Simulation summary

Within PW91, trigonal TaWN2 (space group P-3m1) is found to have a calculated electronic band gap of 0.00 eV.

rhombohedral LaAlGa2O6 (space group R3) was studied in HSE, where its calculated electronic band gap equals 4.79 eV.

orthorhombic ordered Mg0.75Cd0.25F2 (space group Pmmm) (on the lattice of Mg3ZnF8) was studied in HSE06@PBE, where its calculated electronic band gap equals 7.21 eV.

Within GGA-PBEsol, orthorhombic MgY2NiAg (space group Cmmm) (+1.5% biaxial strain in the (100) plane) is found to have a calculated electronic band gap of 0.00 eV.

Within HSE, cubic Si3As4 (space group P-43m) (on the lattice of Ge3As4) is found to have a calculated electronic band gap of 0.99 eV.

monoclinic ordered Cu2Sn0.5Si0.5O4 (space group P2/m) (-3% biaxial strain in the (001) plane) was studied in LDA, where its calculated electronic band gap equals 0.00 eV.

Within GLLB-SC, orthorhombic ordered CdSe0.5Te0.5 (space group Pmn21) (+6.75% shear strain between [001] and [100]) is found to have a calculated electronic band gap of 0.93 eV.

Within RPBE, trigonal Ga2BP2Sb (space group P3m1) is found to have a calculated electronic band gap of 0.00 eV.

Within HSE06@PBE, SrPbZr2O6 (space group Pmm2) (at 5 GPa) is found to have a calculated electronic band gap of 4.80 eV.

SnSiGe2 (space group C2/m) (+2% biaxial strain in the (001) plane) was studied in HSE, where its calculated electronic band gap equals 0.33 eV.

tausonite (SrTiO3) was studied in HSE03, where its calculated electronic band gap equals 3.07 eV. In experiments on SrTiO3 (Pm-3m), the band gap is 3.3 eV (perovskite).

Within LAK, cubic ordered Sn0.75Si0.25C (space group P-43m) (+1.6% biaxial strain in the (001) plane, other dimensions held) is found to have a calculated electronic band gap of 1.96 eV.